Q: What does DFT-r2SCAN give for EuAg$_4$Sn (F$\bar{4}$3m)?
A: The calculated band gap is 0.00 eV.

Task: estimate the DFT-HSE06 result for KB2SbO6 (R-3).
Answer: bulk modulus 63 GPa

Q: What does DFT-PBEsol give for Ti$_2$Mo$_2$CN (Imm2)?
A: The volume is 12.4 Å³ per atom.

Task: estimate the rVV10 result for SnWS$_2$Se$_2$ (C2/m).
Answer: density of states within about 0.2 eV of the Fermi level 0.434 states/eV per atom

Task: estimate the MACE-MPA-0 (machine-learned potential) result for Mo$_5$CoPd$_3$Pt (Pmm2).
Answer: bulk modulus 239 GPa

Q: What does DFT-HSE06 give for SbB3N2P2 (P3m1)?
A: The density of states within about 0.2 eV of the Fermi level is 0.095 states/eV per atom.

Q: What does DFT-PBEsol give for hexagonal zirconium monoxide (P$\bar{6}$2m) (at 15 GPa)?
A: The density of states within about 0.2 eV of the Fermi level is 0.041 states/eV per atom.

Q: What does DFT-PBEsol give for ScInO$_3$ (Pmn2$_1$)?
A: The volume is 11.0 Å³ per atom.

Task: estimate the vdW-DF-C09 result for HfTiRh$_6$In$_4$ (Amm2) (+2% biaxial strain in the (001) plane).
Answer: density of states within about 0.4 eV of the Fermi level 0.472 states/eV per atom

Q: What does WC give for VReFe4 (F-43m)?
A: The net magnetic moment is 0.87 μB per atom.

Task: estimate the DFT-r2SCAN result for CoPt$_7$ (Fm$\bar{3}$m) (-2% biaxial strain in the (001) plane).
Answer: volume 14.7 Å³ per atom

Q: What does TM give for HgO (P63mc) (remark: doubtful: it includes the strain energy of another functional's geometry)?
A: The formation energy is -0.24 eV per atom.
Measurements on HgO (Pnma) find a formation enthalpy of -90.79 kJ/mol, or -0.4705 eV/atom (298 K).

Q: What does DFT-PBEsol give for Ti$_3$Ru$_2$Ir (I4/mmm) (-1.2% biaxial strain in the (001) plane)?
A: The density of states within about 0.4 eV of the Fermi level is 0.809 states/eV per atom, the energy relative to the unstrained cell is 4.772 meV/atom and the mean in-plane stress, positive in tension is -4.330 GPa.

Q: What does PET-OMat-S (machine-learned potential) give for V$_6$MoFe (P4/mmm)?
A: The elastic constant C44 is 30.65 GPa, the Poisson's ratio (Hill average) is 0.389, the longitudinal speed of sound in a polycrystal is 6.026 km/s, the transverse speed of sound in a polycrystal is 2.566 km/s and the elastic Debye temperature is 365.2 K.

Q: What does DFT-r2SCAN give for SrTiIrAl (F$\bar{4}$3m)?
A: The formation energy is -0.16 eV per atom.

Task: estimate the DFT-r2SCAN result for Ga$_2$Al$_5$Sb$_7$ (R3m) (+1% biaxial strain in the (0001) plane).
Answer: lattice constant a 4.409 Å, lattice constant c 74.38 Å, density 4.483 g/cm³, mean distance to the nearest neighbour 2.673 Å, shortest distance from Ga to its first shell of neighbours 2.657 Å and longest distance from Ga to its first shell of neighbours 2.687 Å